Q: What does PET-OMat-S+D3(BJ) (machine-learned potential) give for trigonal SnZrHf2Se8 (space group P3m1) (applied [11-20]–[0001] shear of +2.4%) (remark: without LO-TO splitting)?
A: The maximum zone-center phonon frequency (no LO-TO splitting) is 263 cm-1.